Calculated properties

## ordered Sc4Pt2CuZn0.5Cd0.5 (P2/m)
hybrid DFT (HSE06) results
formation enthalpy: -0.90 eV per atom

## TiPdGe (P-62m)
vdW-DF-cx results
average DOS within approximately ±0.4 eV of the Fermi level: 0.635 states/eV per atom

## Al4In3P4Sb3 (R3m), neutral antimony monovacancy (V_Sb) (site 2 of 3), 42-atom cell, chemical potentials of the pure elements
PET-OMat-S (machine-learned potential) results
defect formation enthalpy ΔHf: -0.27 eV

## C5TaTi4 (I4/m), (001)-oriented surface, 4.3 Å thick film
hybrid DFT (HSE06) results
workfunction: 3.51 eV

## C4NSc8 (R-3m)
r2SCAN+rVV10 results
remark: doubtful: the average over energy may be far from the value at the Fermi level itself, and can even change the other way
average DOS within approximately ±0.4 eV of the Fermi level: 0.509 states/eV per atom

## In2NiRh4Zn (P4/mmm), substitutional mercury impurity at the zinc site (Hg_Zn), on 1 of 4 sublattice sites
BEEF-vdW results
remark: doubtful: it includes the strain energy of another functional's geometry
energy of substitution: 1.51 eV

## B2Pt5 (C2/c)
hybrid DFT (HSE06) results
theoretical VBM–CBM gap: 0.00 eV

## AuPdSi2Sr (I-4m2)
PBEsol+DMFT results
maximum dynamically screened moment of a d shell in the paramagnetic state: 0.019 μ_B
largest instantaneous d-electron local moment: 0.676 μ_B
mass enhancement factor: 1.005

## Ba2CaTe4Y (P2/m), substitutional titanium impurity at the yttrium site (Ti_Y), on 1 of 4 sublattice sites
DFT (r2SCAN) results
energy of substitution: 2.13 eV

## CoNiTa (I4mm), (100)-oriented surface, 7.8 Å thick film
DFT (PBEsol) results
average DOS within approximately ±0.2 eV of the Fermi level: 0.770 states/eV per atom
spin polarization ratio near the Fermi energy: -19.86 %
largest local magnetic moment (spin contribution): 0.876 μ_B

## HfN5Y4 (I4/m), substitutional sulfur impurity at the nitrogen site (S_N) (next to 2 Hf and 4 Y), on 1 of 15 sublattice sites
DFT (r2SCAN) results
average DOS within approximately ±0.4 eV of the Fermi level: 0.164 states/eV per atom

## BCo (I4_1/amd), (110)-oriented surface, 4.1 Å thick film
DFT-LDA results
remark: doubtful: it includes the strain energy of another functional's geometry
γ_surf: 2.77 J m-2

## ordered In0.5Ga0.5S (I4/mcm)
MACE-MPA-0 (machine-learned potential) results
highest Gamma-point phonon wavenumber of the calculated cell: 348.6 cm-1

## AgGa6Sn (P4/mmm), neutral gallium monovacancy (V_Ga) (next to 2 Ag, 8 Ga and 2 Sn), 32-atom host supercell
DFT (r2SCAN) results
average outward relaxation of the first-neighbor shell around the defect: -0.058 Å
maximum atomic displacement in the host lattice: 0.631 Å

## CoCu2Ni (P3m1)
DFT (r2SCAN) results
average DOS within approximately ±0.4 eV of the Fermi level: 0.625 states/eV per atom
spin polarization ratio near the Fermi energy: -43.73 %
largest local magnetic moment (spin contribution): 1.828 μ_B

## Cd2SeTe (Cm)
DFT (r2SCAN) results
mean atomic volume: 32.0 A^3/atom